- KMnP3O9 (P-6c2): r2SCAN+U mass density 2.81 g/cm3, energy above the convex hull of competing phases -5 meV/atom
- HfZrO4 (P21/c): r²SCAN E_f(V_O) at the surface 6.18 eV
- tetragonal Ta3Ge (P42/n, no. 86): r²SCAN magnetic moment per atom 0.00 μB per atom
- Mg2Au5Al (Pbam): r²SCAN ΔE_f -0.47 eV/atom
- Mg2MnNb2O8 (C2/c): r²SCAN maximum local magnetic moment 4.11 μ_B, magnetisation μ_0M 0.00 T, energy of the lowest non-ferromagnetic order relative to the ferromagnetic state -4 meV per magnetic atom
- luzonite Ga3AlAs4: r²SCAN ΔE_f -0.49 eV/atom
- SrCoGa4 (Pmma), compare: mixture: PBEsol against the same mixture relaxed again ΔE vs. competing-phase mixture (PBEsol) 17 meV/atom
- O-phase Ti2NbAl: r²SCAN shear modulus G 62 GPa, modulus of elasticity 161 GPa